First-principles data

formula  symmetry  system  theory  result
monoclinic TbLu₃Br₆  C2/m  -  r2SCAN+rVV10  cell volume per atom 29 Å³/atom
trigonal Sn(SeO₄)₂  P-3  (0001) surface plane  r2SCAN+rVV10  ionisation energy I at the semilocal level 9.59 eV; electron affinity χ from a semilocal functional 6.77 eV